DFT results

PET-OMAD-S (machine-learned potential) run on BaZn (space group Pm-3m) finished: mean atomic volume = 31.9 Å3/atom
r2SCAN run on Sc3FeO (space group Pm-3m) finished: mean atomic volume = 16.5 Å3/atom